La2Zn3Ge6 (Cmcm) was studied in r2SCAN meta-GGA, where its magnetic moment equals 0.00 Bohr magnetons per atom. CuHfGe2 (P4/nmm) was studied in r2SCAN meta-GGA, where its magnetic moment equals 0.00 Bohr magnetons per atom.